Calculated properties

With DFT (r2SCAN), we obtain for an O atom (bonded to 2 Ga and 1 Zn; 2.88 Å from the defect) at an O vacancy holding one H (charge +1; as H on metal; the missing O was bonded to 2 Ga and 1 Zn; nearest metals Zn at 1.9 Å, Ga at 2.0 Å, Ga at 3.1 Å, Zn at 3.3 Å and Zn at 3.5 Å) in gallium zinc oxide (amorphous, 1 Ga per 1 Zn) (remark: such values missed their lab check; a learned potential made the glass; the sign means little, as η is near 1) a ¹⁷O quadrupole coupling constant (C_Q) of -3.26 MHz and an asymmetry parameter η of the electric field gradient tensor of 0.98. Calculations on an O atom (bonded to 2 Ga and 2 Zn; 3.74 Å from the defect) at an O vacancy holding two H (charge 0; as two H on metals; the missing O was bonded to 3 Ga; nearest metals Ga at 1.8 Å, Ga at 2.1 Å, Ga at 2.2 Å, Ga at 3.1 Å and Zn at 3.4 Å) in gallium zinc oxide (amorphous, 5 Ga per 1 Zn) with HSE06 on r2SCAN geometries (remark: such values missed their lab check; a learned potential made the glass; the sign means little, as η is near 1) yield a ¹⁷O quadrupole coupling constant (C_Q) of -2.82 MHz. With HSE06 on r2SCAN geometries, we obtain for an O atom (bonded to 3 In and 1 Ga; to 2 In and 1 Ga without the defect; 2.65 Å from the defect) at an O vacancy holding one H (charge -1; as H on metal; the missing O was bonded to 1 In and 2 Ga; nearest metals In at 1.7 Å, Ga at 1.9 Å, Ga at 2.4 Å, In at 3.2 Å and Ga at 3.4 Å) in indium gallium oxide (amorphous, 2 In per 1 Ga) (remark: such values missed their lab check; a learned potential made the glass; it may ionize in a larger cell; metals trap two of the electrons, and in HSE06 such forms are almost never as stable as charge +1) a ¹⁷O quadrupole coupling constant (C_Q) of 2.85 MHz.